formula  case  method  remark  result
germanium dangling bond with two Ge neighbors and one O neighbor, near the interface between Ge(001) and GeO2  0.9 Å into the Ge from interface 1, total charge 0, reaction: among the atoms of Ge-H + HCl, a step that breaks Ge-H and O-H and forms Ge-Cl and H-H  RPBE  one path at one site in one model; the products have a lower arrangement; not checked against measurements  ΔE_rxn 0.92 eV
substitutional As at the Ti site 1.1 Å below the Si/Ti-terminated Ti5Si3(0001) surface  As relaxes off the site  rev-vdW-DF2  -  height of the arsenic atom over the uppermost atoms of the pristine surface 0.92 Å; Δr(As) relative to the lattice site 2.05 Å; r(As–nearest Si) 2.50 Å; net Bader charge of As -0.60 e; largest atomic displacement in the host lattice 0.18 Å